DFT results

- cubic intermetallic MnRhZn$_{6}$ [Fm$\bar{3}$m]: MS-B86bl density of states within about 0.2 eV of the Fermi level 0.475 states/eV per atom, spin polarisation near the Fermi level -22.81 %, largest spin moment on one atom 3.050 μB
- orthorhombic Sr$_{4}$Pd$_{8}$Bi$_{3}$Sb (strontium palladium bismuth antimonide) [Fmm2], +3% biaxial strain parallel to (010): HSEsol theoretical band gap 0.0 eV